First-principles data

PBEsol on HSE06 geometries run on 4H-silicon carbide, substitutional Ag impurity at the Si site (Ag_Si), 4H polytype, charge +1, spin 1, on the hexagonal site of Si, about C1 symmetry, nucleus: Si with 4 C at 1.85 to 1.88 Å, 1.85 Å from the atom with the most spin (remark: the isotropic part lacks core polarization) finished: Si-29 contact hyperfine constant = 6.55 MHz, ²⁹Si dipolar hyperfine coupling T (A∥ = a_iso + 2T) = 0.06 MHz
PBEsol on HSE06 geometries run on beta-silicon nitride, O–Si defect pair (O_N–Si_N), charge -1, spin 1/2, on the N site with 3 Si at a mean 1.74 Å and the N site with 3 Si at a mean 1.74 Å, about C1 symmetry, nucleus: Si with 3 N at 1.75 to 1.78 Å, with the most spin (remark: the isotropic part lacks core polarization) finished: Si-29 contact hyperfine constant = -971 MHz, ²⁹Si dipolar hyperfine coupling T (A∥ = a_iso + 2T) = -42.6 MHz
PBEsol on HSE06 geometries run on zinc-blende SiGe (space group F-43m), Ta on Si's site, an ordered alloy, charge 0, spin 1/2, about D2d symmetry, nucleus: Si with 4 Ge at 2.39 to 2.41 Å, 3.97 Å from the atom with the most spin, mean of 8 alike (remark: the isotropic part lacks core polarization) finished: Si-29 contact hyperfine constant = -42.0 MHz, ²⁹Si dipolar hyperfine coupling T (A∥ = a_iso + 2T) = -1.20 MHz
PBEsol on HSE06 geometries run on α-quartz silica, Al–Ga defect pair (Al_Si–Ga_Si), charge -1, spin 1/2, about C1 symmetry, nucleus: Si with 4 O at 1.58 to 1.63 Å, 3.67 Å from the atom with the most spin (remark: the isotropic part lacks core polarization) finished: Si-29 contact hyperfine constant = 2.26 MHz, ²⁹Si dipolar hyperfine coupling T (A∥ = a_iso + 2T) = -0.30 MHz
r²SCAN on HSE06 geometries run on hafnium silicate (space group I41/amd), F–Y defect pair (F_O–Y_Hf), charge +1, spin 1/2, about Cs symmetry, nucleus: Si with 4 O at 1.60 to 1.69 Å, 1.69 Å from the atom with the most spin (remark: the isotropic part lacks core polarization) finished: Si-29 contact hyperfine constant = 22.4 MHz, ²⁹Si dipolar hyperfine coupling T (A∥ = a_iso + 2T) = 0.58 MHz
PBEsol on HSE06 geometries run on diamond cubic Si (space group Fd-3m), Te on Si's site next to Zn on Si's site, charge +1, spin 1/2, about Cs symmetry, nucleus: Si with 1 Zn at 2.32 Å and 3 Si at 2.34 Å, 4.04 Å from the atom with the most spin (remark: probably depends on the cell's size; rough, as it's sensitive to the k-mesh; the isotropic part lacks core polarization) finished: Si-29 contact hyperfine constant = 4.50 MHz, ²⁹Si dipolar hyperfine coupling T (A∥ = a_iso + 2T) = -1.27 MHz